Simulation summary

Q: What does r²SCAN give for interstitial F in amorphous In-Ga-Zn oxide (In:Ga:Zn = 2:2:1) (mean over sites) (remark: a learned potential made the glass; not checked against measurements; a lower hop is often missed; one hop doesn't show how mobile it is)?
A: The lowest F hopping barrier, q = -1 is 0.83 eV.